First-principles data

trigonal AsH3La2 [P-3m1] was studied in r2SCAN, where its formation energy with respect to competing phases equals -22 meV atom⁻¹.
hexagonal AuCaP [P63/mmc] was studied in r2SCAN, where its ΔEf equals -1.01 eV/atom.